Calculated properties

| Crystal | Symmetry | System | Theory | Ionization potential [eV] |
|---|---|---|---|---|
| In<sub>5</sub>Sb<sub>4</sub>Bi(100) | Imm2 | 7.0 Å film | AM05 | 4.3 |
| ScFeCl<sub>6</sub> | - | two-dimensional (2D) nanosheet | PBEsol | 7.4 |